At the r2SCAN meta-GGA level, Ti5GaSb2(110) surface [I4/mcm, No. 140] shows a work function of 4.12 eV.
According to r2SCAN meta-GGA, argyrodite Ag7PS6 has an electrons' distance to the next band at their edge of 0.64 eV, a holes' least distance to the next band, among the states near their edge of 0.00 eV, a hole mass in the lightest direction of 4.89 mₑ, a hole mass in the heaviest direction of 4.89 mₑ, a distance from the holes' edge to the other spin's of 0.00 eV and a holes' distance to the next band at their edge of 0.02 eV.
At the derived from a search for surface states (r2SCAN) level, chalcopyrite MgSnAs2 (remark: may differ on a face or cut of like energy) shows a share of the crystal's semilocal gap that the face keeps of 100 %.
According to RPBE, the (114) surface of Pd7In [I4/mmm] has an adsorption energy of whole H2S in RPBE of -0.39 eV.
According to r2SCAN+U, Li4Ni2Fe5O12(101) surface [P2_1, No. 4] has an adsorption energy of NH3 on a metal or metalloid ion of -0.96 eV.
At the r2SCAN meta-GGA level, Hf7N8 [P-1, No. 2] shows an adsorption energy of F by r2SCAN of -2.665 eV.
According to r2SCAN meta-GGA, ErPd2Ge(110) surface [Pnma, No. 62] has a work function of 4.25 eV.
According to r2SCAN meta-GGA, Ta2Mo2O11 [R-3m, No. 166] has an electronic permittivity by r2SCAN of 4.15.
According to r2SCAN+rVV10, RhAu4 [I4/m] has a shear modulus of 39 GPa and a Young's modulus of 110 GPa.
According to HSE06 hybrid DFT, K2Cu2ThTe4 [C2/m, No. 12] has a theoretical least direct gap of 1.01 eV.
At the r2SCAN+rVV10 level, Ag3Au4 [Immm, No. 71] shows a net moment of 0.00 μB/atom.
According to r2SCANh, AgPtO2 [P2/m, No. 10] has a theoretical least direct gap of 1.74 eV, a density of 10.32 g/cm³ and an energy above competing phases of -4 meV/atom.
At the r2SCAN+rVV10 level, Rb4ZrSe4 [P4_2/nmc, No. 137] shows an elongation of the equilibrium shape of 1.91, a flatness of the equilibrium shape of 1, a share of the equilibrium shape on its main form of face of 73 %, a mean surface energy of the equilibrium shape of 0.23 J/m², a formation energy of a 5 nm particle of -1.427 eV per atom and a sphericity of the equilibrium shape of 0.827.
According to r2SCAN+rVV10, Ca4YTe5 [I4/mmm, No. 139] (species: Te) has a mean energy to give off all its Te as a solid of 3.71 eV per Te atom and a mass that it can give off as Te of 71.9 %.
At the HSE06 hybrid DFT level, LaNiI [P6_3/mmc, No. 194] shows a theoretical band gap of 0.00 eV.
At the r2SCAN meta-GGA level, Mn2Ge3O8 [C2/m, No. 12] shows a largest atomic moment of 4.14 μB, a magnetisation of 0.00 T and a lead of parallel spins over the best other order of -5 meV per magnetic atom.
According to derived from HSE06, and from the study of self-trapping (r2SCAN, with the carrier's self-interaction removed), with any spin-orbit correction, BaSnS3 [Pnma, No. 62] has a theoretical band gap, with any spin-orbit shift, less the depth of the self-trapped electron's level of 1.24 eV.
According to r2SCAN meta-GGA, double perovskite Ca2AlNbO6 has a density of 4.45 g/cm³, an energy above competing phases of -25 meV/atom and a cohesive energy of 6.40 eV/atom.
According to HSE06 hybrid DFT, PbSnTeSe [R3m, No. 160] has a theoretical least direct gap of 0.41 eV.
According to r2SCAN+rVV10, Sc3InO6 [R-3, No. 148] has an elongation of the equilibrium shape of 1.03, a flatness of the equilibrium shape of 1, a share of the equilibrium shape on its main form of face of 30 %, a mean surface energy of the equilibrium shape of 1.58 J/m², a formation energy of a 5 nm particle of -3.199 eV per atom and a sphericity of the equilibrium shape of 0.931.
According to r2SCAN meta-GGA, Zr6NiGa2 [P-62m, No. 189] has a net moment of 0.08 μB/atom.
According to r2SCAN meta-GGA, AcAlO3(211) surface [Pm-3m, No. 221] has a surface energy of 1.55 J/m2.
According to HSE06 hybrid DFT, Pb3ZrTi2O9 [Pmm2, No. 25] has a theoretical least direct gap of 3.62 eV and a theoretical band gap with spin-orbit coupling of 3.24 eV.
At the r2SCAN meta-GGA level, ThNi2Al3(11-20) surface [P6/mmm, No. 191] (spin-unpolarized) shows a surface energy of 1.78 J/m2.
According to r2SCAN meta-GGA, Co4Pt [I4/m, No. 87] has a volume of 11.9 Å³/atom.
According to r2SCAN+rVV10, Ti3GeN [Cmcm, No. 63] has a density of 5.76 g/cm³, an energy above competing phases of -37 meV/atom, a cohesive energy of 6.03 eV/atom and a states at Fermi level of 0.47 per eV per atom.
According to r2SCAN meta-GGA, Mn2ZnN [Cmcm] has an energy of formation of -0.39 eV/atom.
At the r2SCAN meta-GGA level, TmPt3Ga2(0001) surface [P6_3/mmc, No. 194] shows a work function of 4.71 eV.
At the r2SCAN meta-GGA level, FeGa35N36 [P3m1, No. 156] shows an energy of formation of -0.63 eV/atom.
At the r2SCAN+rVV10 level, BaAg2GeS4 [I-42m, No. 121] shows an energy of formation of -0.94 eV/atom.
According to a hydrogen-like model (on r2SCAN+rVV10's band mass), interstitial Cu in Bi4SeS5 [C2/m] (remark: a hydrogen-like estimate) has a defect's donor level by HSE06, below the conduction-band bottom of 0.00 eV.
According to HSE06+D3, AgZn2GaSe4 [I-42m] has a theoretical least direct gap of 1.96 eV, a theoretical band gap with spin-orbit coupling of 1.86 eV, a density of 5.62 g/cm³ and an energy above competing phases of 7 meV/atom.